When Mg3NiO4 (space group P4/m) is calculated with r²SCAN+U, the bulk modulus is 100 GPa. We ran r²SCAN on dysprosium fluorosulfide (DySF) (space group P4/nmm) and found that its bulk modulus is 119 GPa. We ran r²SCAN on Cu5Pd4Zn (space group R3m) and found that its bulk modulus is 168 GPa. We ran r²SCAN+rVV10 on Li2MgSe4Sn (space group Pmn21) and found that its bulk modulus is 35 GPa. We ran r²SCAN+rVV10 on ZnInAl2AsSe4 (space group C2) and found that its bulk modulus is 49 GPa. When B2MgO24Si10 (space group Cm) is calculated with r²SCAN, the bulk modulus is 24 GPa. We ran r²SCAN on Co2NbAl (space group Cmcm) and found that its bulk modulus is 192 GPa. When ScMnCu4 (space group F-43m) is calculated with LDA, the bulk modulus is 146 GPa. When Lu2Se3 (space group P-1) is calculated with r²SCAN, the bulk modulus is 58 GPa. We ran r²SCAN+D4 on Mo7S13 (space group Pmma) and found that its bulk modulus is 41 GPa. When Al2C3CaZr4 (space group P-3m1) is calculated with r²SCAN, the bulk modulus is 117 GPa. When BiRh4Sn (space group Pmn21) is calculated with r²SCAN+rVV10, the bulk modulus is 187 GPa.